Simulation summary

HISS gives Se<sub>Cl</sub> in a sheet of ZrBrCl (12.5% Se) (remark: doubtful: the step to a band edge, which was taken from another method's bands, may not hold here) an IP of 4.93 eV.
r2SCAN meta-GGA predicts that Cr23C6 (Fm-3m) has an electronic DOS in a window of about ±0.4 eV centered on the Fermi energy of 0.783 states/eV per atom.
HSE06 hybrid DFT gives the (001) surface of CoNiSi (Pnma, orthorhombic) (3.5 Å film) (remark: doubtful: it includes the strain energy of another functional's geometry) a surface energy per unit area of 1.38 J m⁻².
DFT (PBEsol) predicts that the (110) surface of BaMg<sub>3</sub> (Fm-3m, cubic) (5.5 Å film) has a surface energy per unit area of 0.51 J m⁻².
HISS predicts that the (110) surface of Ca<sub>2</sub>Ge<sub>3</sub>O<sub>8</sub> (C2/m, monoclinic) (5.1 Å film) has a conduction band minimum below the vacuum level of 2.96 eV.
DFT (PBEsol) predicts that Si<sub>Ga</sub> in Ga<sub>2</sub>Te<sub>3</sub> (gallium(III) telluride) (I4<sub>1</sub>md, tetragonal) (1 in 12) has a substitution energy E<sub>sub</sub> of 1.35 eV.
DFT-LDA predicts that the (100) surface of Ni<sub>2</sub>Ge<sub>3</sub>O<sub>8</sub> (C2/m, monoclinic) (4.7 Å film) has a net magnetic moment μ of 0.31 Bohr magnetons per atom.
LDA+SOC gives Sc<sub>Hf</sub> (15-fold site) in Hf<sub>5</sub>Si<sub>3</sub> (P6<sub>3</sub>/mcm, hexagonal) (10% Sc) an electronic DOS in a window of about ±0.4 eV centered on the Fermi energy of 0.519 states/eV per atom.